DFT results

We ran DFT (PBE) on CuCoAl2 [P4/mmm] and found that its mean atomic volume is 12.5 Å^3/atom.
We ran DFT (PBE) on InCuAg [P3m1, #156] (lattice fixed to that of NiCuIn) and found that its average nearest-neighbor distance is 2.579 angstrom and its mean Ag-site bond distance (CN = 11) is 2.777 angstrom.
When Ba2CaMoO6 [Fm-3m] (+3% biaxial strain in the (001) plane, other dimensions held) is calculated with SCAN, the energy difference ΔE with respect to the unstrained lattice is 21.88 meV/atom and the average in-plane stress (σxx + σyy)/2 (tensile > 0) is 7.830 GPa.
When Al₁₂Nb [Im3̄, #204] is calculated with DFT (PBE), the mean atomic volume is 17.3 Å^3/atom.
When ordered GaP₀.₅Sb₀.₅ [R3m, #160] is calculated with DFT (r2SCAN), the mean atomic volume is 24.4 Å^3/atom.
When ordered SrHf₀.₅Zr₀.₅O₃ [Pmm2, #25] is calculated with DFT (PBE), the CBM effective mass is 0.59 m0.
When Al4HfTiC5 [R3m] is calculated with DFT (PBEsol), the formation enthalpy is -0.38 eV per atom.
When KH₂PO₃S [Cm, #8] is calculated with PBE0@PBE, the theoretical energy gap is 6.76 eV.
When GeSi₂C₂ [R3m, #160] (ε_biax = +1.6% in the (0001) plane) is calculated with LAK, the DOS near EF (about ±0.2 eV) is 0.106 states/eV per atom.
We ran DFT (PBEsol) on boron subarsenide (B₆As) and found that its mean atomic volume is 9.2 Å^3/atom.
We ran RPBE on VPtSe4 [C2/m] (-2.4% biaxial strain in the (100) plane, other dimensions held) and found that its theoretical energy gap is 0.00 eV.
When lonsdaleite (C) [P63/mmc] (at 6 GPa) is calculated with rSCAN, the harmonic mean of the directional hole effective masses is 0.422 m0. When C (diamond, Fd-3m) is measured, the hole mass is 1.1 m_e (single crystal, effective mass from Hall data, natural p-type, Hall measurements).